Formula, Symmetry, Method, Cell volume per atom [A^3/atom]
trigonal SrMnSO6, P312, SevenNet-l3i5 (machine-learned potential), 12.3